Calculated properties

Crystal & Space group & Case & Theory & Remark & Result \\
\hline
SbAs$_{3}$Te$_{6}$ & P2$_{1}$/m, #11 & vacant As site, 2e site at (0.58, 0.25, 0.63), most favorable growth conditions for the defect & r2SCAN+rVV10 with HSE06 band edges & - & E$_{f}$(q = +1, E$_{F}$ = E$_{VBM}$) 0.27 eV; E$_{f}$(q = -1, E$_{F}$ = E$_{VBM}$) 1.13 eV; E$_{f}$(q = -3, E$_{F}$ = E$_{VBM}$) 1.45 eV \\
beta-gallium oxide & C2/m, #12 & Li replacing Ga & HSE06 & - & ε(1+/0) − E$_{v}$ 1.05 eV; E$_{c}$ − ε(1+/0) 3.13 eV; ε(0/1-) − E$_{v}$ 1.34 eV; E$_{c}$ − ε(0/1-) 2.84 eV; ε(1-/2-) − E$_{v}$ 1.61 eV; E$_{c}$ − ε(1-/2-) 2.57 eV \\
OsSbSe & P21/c & I on Se's site & r2SCAN with HSE06 band edges & - & ε(1+/0) − E$_{v}$ 1.25 eV; E$_{c}$ − ε(1+/0) 0.54 eV; ε(0/1-) − E$_{v}$ 1.31 eV; E$_{c}$ − ε(0/1-) 0.48 eV \\
Ga$_{4}$SnS$_{7}$ & Pc, #7 & H interstitial & DD-RSH-CAM & - & ε(1+/1-) − E$_{v}$ 2.44 eV; E$_{c}$ − ε(1+/1-) 1.34 eV \\
Ag$_{2}$Al$_{2}$Te$_{3}$Se & C2, #5 & Sr replacing Ag, at the defect's most favorable μ limit & r2SCAN+rVV10 with HSE06 band edges & - & E$_{f}$(q = +1, E$_{F}$ = E$_{VBM}$) 1.01 eV; E$_{f}$(q = -1, E$_{F}$ = E$_{VBM}$) 4.80 eV \\
sinoite (disilicon dinitride oxide) & - & O antisite on the N site & HSE06 & shallow levels aren't counted & maximum stable defect charge q 1 e \\
C$_{8}$H$_{7}$CoN$_{3}$O$_{2}$S$_{2}$ & P$\bar{1}$, #2 & (011) face, top layer S, then C, from the bulk band edges & HSE06 & - & E$_{vac}$ − E$_{CBM}$ 3.15 eV \\
Y5Mn2Te2 & Cmcm & - & r2SCAN+rVV10 & - & calculated band gap with SOC 0.00 eV \\